Computed values

attack of HF in water that breaks the Si-Si bond of Si(OH)₃-Si(SiH₃)(GeH₃)₂ (a model cluster for SiGe), 3 further explicit waters, etchant at 1 mol/L, associative path
functional: ωB97M-V/C-PCM//B3LYP-D4
remark: this method missed its lab check
Gibbs energy of the reactant complex relative to the separated reactants (25 °C): 26.1 kJ/mol
Gibbs energy of the first transition state relative to the separated reactants (Si-F forms and H transfer, 25 °C): 66.8 kJ/mol
Gibbs energy of the first intermediate relative to the separated reactants (adduct, 25 °C): 42.2 kJ/mol
Gibbs energy of the second transition state relative to the separated reactants (Si-Si breaks, 25 °C): 64.5 kJ/mol
Gibbs energy of the second intermediate relative to the separated reactants (with the bond broken and a new group on the center, 25 °C): 47.4 kJ/mol
Gibbs energy of the product complex relative to the separated reactants (25 °C): -90.1 kJ/mol

the transition state of the gas-phase protolysis Rh(EtCp)(CO)2 + CH3OH → Rh(CH3O)(CO)2 + EtCpH, singlet path; EtCpH: 1-ethylcyclopentadiene
functional: ωB97X-D3(BJ)
Rh-C distance (breaking bond): 2.37 Å
Rh-C Mayer bond order (breaking bond): 0.65
H-O distance (breaking bond): 1.37 Å
H-O Mayer bond order (breaking bond): 0.27
Rh-O distance (forming bond): 2.03 Å
Rh-O Mayer bond order (forming bond): 0.47